DFT results

InTa2N2 [Cmc21]
functional: r²SCAN
formation energy per atom: -1.0 eV atom⁻¹

PrZrCl7 [C2/m]
functional: r²SCAN+rVV10
formation energy per atom: -2.4 eV atom⁻¹

SrCaAgF5 [Pnma]
functional: r²SCAN
formation energy per atom: -3.4 eV atom⁻¹

Au2Ga2SiO4 [P1]
functional: r²SCAN
formation energy per atom: -1.8 eV atom⁻¹

Rb3Ti4F16 [P-4m2]
functional: r²SCAN
formation energy per atom: -3.6 eV atom⁻¹

MgS [P42/mmc]
functional: r²SCAN
formation energy per atom: -1.2 eV atom⁻¹
experimental value: MgS (rock salt, Fm-3m): formation enthalpy = -346 kJ/mol

Sr2Ga3Si4 [Cm]
functional: r²SCAN
formation energy per atom: -0.3 eV atom⁻¹

InAlSnO5 [Cc]
functional: r²SCAN+rVV10
formation energy per atom: -2.3 eV atom⁻¹

WAl2As4 [P1]
functional: r²SCAN+rVV10
formation energy per atom: -0.3 eV atom⁻¹

La3YO6 [C2/m]
functional: r²SCAN
formation energy per atom: -3.7 eV atom⁻¹

Mo5S12 [P622]
functional: rev-vdW-DF2
formation energy per atom: -0.4 eV atom⁻¹

Sc4B [R-3m]
functional: r²SCAN
formation energy per atom: -0.3 eV atom⁻¹

In2W2O5 [P21/c]
functional: r²SCAN
formation energy per atom: -1.7 eV atom⁻¹

SrGa2GeSiO8 [C2/c]
functional: r²SCAN
formation energy per atom: -2.5 eV atom⁻¹

Ag2MgO2 [P-1]
functional: r²SCAN
formation energy per atom: -1.2 eV atom⁻¹

BaLaGaTcO6 [R3]
functional: HSE06
formation energy per atom: -2.5 eV atom⁻¹

Y11Ti9N20 [P3], no spin
functional: r²SCAN
formation energy per atom: -1.8 eV atom⁻¹

face-centered cubic Rh
functional: r²SCAN
formation energy per atom: 0.0 eV atom⁻¹

La2Zn2BN3 [Imm2]
functional: r²SCAN
formation energy per atom: -1.1 eV atom⁻¹

TlPd2TiO5 [Cmmm]
functional: r²SCAN
formation energy per atom: -1.5 eV atom⁻¹

Zn2SiO4 [P21/c]
functional: r²SCAN
formation energy per atom: -2.2 eV atom⁻¹
experimental value: Zn2SiO4 (R-3): formation enthalpy = -1643.1 kJ/mol (298 K)

GeRu2O6 [P42/mnm]
functional: r²SCAN
formation energy per atom: -1.4 eV atom⁻¹

CoSi2P4 [C2]
functional: r²SCAN
formation energy per atom: -0.2 eV atom⁻¹

IrTeO6 [R-3]
functional: r²SCAN
formation energy per atom: -0.7 eV atom⁻¹

K2Ba3Nb2Re2O13 [Amm2]
functional: r²SCAN
formation energy per atom: -2.6 eV atom⁻¹

Li2Mn4GaGe [P4/mmm]
functional: r²SCAN
formation energy per atom: -0.2 eV atom⁻¹

Ca2HfOS3 [Pnnm], spin-unpolarized
functional: r²SCAN
formation energy per atom: -2.4 eV atom⁻¹

BaNi2Fe2N4 [P21/m]
functional: r²SCAN
formation energy per atom: -0.3 eV atom⁻¹

CoRhZrTe6 [Pm]
functional: r²SCAN+rVV10
formation energy per atom: -0.5 eV atom⁻¹

Be3P4 [C2221]
functional: r²SCAN+rVV10
formation energy per atom: -0.3 eV atom⁻¹

Ti2TaFe4Ru2Ge3 [I4/mmm]
functional: r²SCAN
formation energy per atom: -0.4 eV atom⁻¹

Al2WO6 [P42/mnm]
functional: r²SCAN
formation energy per atom: -2.9 eV atom⁻¹